| Formula | Space group | System | Functional | Remark | Formation enthalpy [eV] |
|---|---|---|---|---|---|
| YAuSi | Pnma | neutral Si-on-Au antisite, 24-atom cell, from the pure elements | hybrid DFT (HSE06) | doubtful: it includes the strain energy of another functional's geometry | 1.1 |
| tetragonal AgCu₃ | P4/mmm | neutral V_Ag, supercell size: 32 atoms, chemical potential limit: Cu-rich | optB86b-vdW | doubtful: it includes the strain energy of another functional's geometry | 1.1 |
| Mg6La2Si3 | P31m | neutral La vacancy, 66-atom cell, from the pure elements | vdW-DF2 | doubtful: it includes the strain energy of another functional's geometry | 2.9 |
| tetragonal MgSc₃Pd₁₂ | P4/mmm | neutral V_Pd (site 3 of 5), 32-atom cell, μi = μi(pure element) | DFT (r2SCAN) | - | 1.7 |
| orthorhombic ordered Cd₀.₁₂₅Hg₀.₅Zn₀.₃₇₅Te | Cmm2 | neutral Zn_Hg (site 1 of 3), 32-atom cell, μi = μi(pure element) | TM | doubtful: it includes the strain energy of another functional's geometry | -0.4 |
| orthorhombic ordered Ta₀.₀₆₂₅Nb₀.₉₃₇₅ | Cmmm | neutral Ta_Nb (site 2 of 7), supercell size: 32 atoms, chemical potential limit: Nb-rich | MACE-MPA-0 (machine-learned potential) | doubtful: it relaxed to a cell whose proportions differ from the given one's by over 8% | 0.1 |
| orthorhombic PdAu₄In₂ | Cmmm | neutral Pd_In, 28-atom cell, μi = μi(pure element) | DFT (r2SCAN) | - | 0.7 |
| Y4AsSe3 | Cmmm | neutral Se interstitial, 32-atom cell, from the pure elements | WC | doubtful: it includes the strain energy of another functional's geometry | 1.3 |
| tetragonal Hf₂Cu₂Ga | P4/mbm | neutral V_Cu, 30-atom cell, μi = μi(pure element) | vdW-DF-cx | doubtful: it includes the strain energy of another functional's geometry | 1.3 |
| triclinic Ti₅TaC₅ | P1̄ | neutral Ta_Ti (site 2 of 3), 33-atom cell, μi = μi(pure element) | hybrid DFT (HSE06) | doubtful: it includes the strain energy of another functional's geometry | 0.3 |
| HgZn5Se6 | R3 | neutral Zn interstitial, 24-atom cell, from the pure elements | DFT-LDA | doubtful: it includes the strain energy of another functional's geometry | 2.3 |
| monoclinic ordered BiSbSe₀.₅Te₂.₅ | C2/m | neutral V_Bi, 30-atom cell, μi = μi(pure element) | r²SCAN+D3(BJ) | doubtful: it includes the strain energy of another functional's geometry | 2.9 |
| tetragonal V₄Co₅Sb₅ | I4̄ | neutral v_Co (7-fold site), 28-atom cell, μi = μi(pure element) | DFT (r2SCAN) | - | 1.7 |
| cubic NaBaHgBi | F4̄3m | neutral V_Hg, 32-atom cell, μi = μi(pure element) | r²SCAN+SOC | doubtful: it includes the strain energy of another functional's geometry | 0.4 |
| trigonal ordered PtS₀.₅Se₁.₅ | P3m1 | neutral Hᵢ, 24-atom cell, μi = μi(pure element) | r²SCAN+D3(BJ) | - | 0.7 |
| orthorhombic LaYAuSi₃ | Fmmm | neutral Siᵢ, 24-atom cell, μi = μi(pure element) | DFT (r2SCAN) | - | 2.6 |